B-tantala (space group C2/c), Ag interstitial by DFT-r2SCAN (remark: this charge state isn't settled) => distance from the Ag atom to its nearest neighbour, O (charge +3) 2.07 Å
magnesium oxide (MgO), Ag interstitial by DD-RSH-CAM => distance from the Ag atom to its nearest neighbour, O (charge +3) 1.86 Å, distance from the Ag atom to its nearest neighbour, O (charge +2) 1.91 Å, distance from the Ag atom to its nearest neighbour, O (charge +1) 2.01 Å, distance from the Ag atom to its nearest neighbour, O (charge 0) 2.18 Å, distance from the Ag atom to its nearest neighbour, O (charge -1) 2.27 Å
alpha-aluminum oxide (space group R-3c), Ag replacing Al by DFT-HSE06 => distance from the Ag atom to its nearest neighbour, O (charge +2) 1.95 Å, displacement of the Ag atom from the lattice site (charge +2) 0.08 Å, distance from the Ag atom to its nearest neighbour, O (charge +1) 1.94 Å, displacement of the Ag atom from the lattice site (charge +1) 0.03 Å, distance from the Ag atom to its nearest neighbour, O (charge 0) 2.03 Å, displacement of the Ag atom from the lattice site (charge 0) 0.04 Å
ZrO2 (space group Pca21), Ag on Zr's site by DD-RSH-CAM => distance from the Ag atom to its nearest neighbour, O (charge -2) 2.09 Å, displacement of the Ag atom from the lattice site (charge -2) 0.18 Å, distance from the Ag atom to its nearest neighbour, O (charge -3) 2.21 Å, displacement of the Ag atom from the lattice site (charge -3) 0.10 Å
β-Ga2O3 (space group C2/m), interstitial Ag by DFT-HSE06 => distance from the Ag atom to its nearest neighbour, O (charge +3) 1.88 Å, distance from the Ag atom to its nearest neighbour, O (charge +2) 1.96 Å, distance from the Ag atom to its nearest neighbour, O (charge +1) 2.01 Å
t-hafnia, Ag interstitial by DFT-r2SCAN (remark: this charge state isn't settled) => distance from the Ag atom to its nearest neighbour, O (charge +4) 1.96 Å, distance from the Ag atom to its nearest neighbour, O (charge +3) 1.99 Å, distance from the Ag atom to its nearest neighbour, O (charge +1) 2.27 Å, distance from the Ag atom to its nearest neighbour, O (charge -1) 2.25 Å, distance from the Ag atom to its nearest neighbour, O (charge -3) 2.21 Å
rutile titanium dioxide, Ag interstitial by DFT-HSE06 (remark: the guest may have taken a host atom's site) => distance from the Ag atom to its nearest neighbour, O (charge +2) 1.98 Å
indium gallium zinc oxide (ZnInGaO4) (space group R3m), Ag replacing In by DFT-HSE06 => distance from the Ag atom to its nearest neighbour, O (charge -1) 2.19 Å, displacement of the Ag atom from the lattice site (charge -1) 0.03 Å, distance from the Ag atom to its nearest neighbour, O (charge -2) 2.38 Å, displacement of the Ag atom from the lattice site (charge -2) 0.18 Å